- 3R-LaCuO₂, -1.2% (0001) biaxial strain: HSE06 ε_⊥ (normal to the (0001) plane) 0.874 %
- ScIn₂N₃ (P3m1), -1% (0001) biaxial strain: r2SCAN ε_⊥ (normal to the (0001) plane) 0.719 %
- Cd₃Se₂Te (P3m1), +3% (0001) biaxial strain: HSE06 ε_⊥ (normal to the (0001) plane) -2.418 %
- Mg3BN3 (P63/mmc), -2% biaxial strain in the (0001) plane: HSE06 ε_⊥ (normal to the (0001) plane) 0.958 %
- Rb2NaP (P63/mmc), +0.75% biaxial strain in the (0001) plane: HSE06 ε_⊥ (normal to the (0001) plane) -0.752 %
- MnNi₃Ga₂ (P3̄m1), -1.5% (0001) biaxial strain: r2SCAN ε_⊥ (normal to the (0001) plane) 0.966 %
- Ca₃Al₂Te₆ (R3), -3% (0001) biaxial strain: PBEsol ε_⊥ (normal to the (0001) plane) 1.786 %
- Zr₃SSeTe₄ (P3m1), +1% (0001) biaxial strain: r2SCAN+rVV10 ε_⊥ (normal to the (0001) plane) -0.618 %
- Na₂TaBiO₆ (R3), +1.6% (0001) biaxial strain: r2SCAN ε_⊥ (normal to the (0001) plane) -1.321 %
- InGa₆P₇ (R3m), -2% (0001) biaxial strain: HSE06 ε_⊥ (normal to the (0001) plane) 0.935 %
- SrCa₂As₂ (P3̄m1), +1.2% (0001) biaxial strain: r2SCAN ε_⊥ (normal to the (0001) plane) -1.345 %
- InGa₂P₃ (P3m1), -1.6% (0001) biaxial strain: r2SCAN ε_⊥ (normal to the (0001) plane) 0.741 %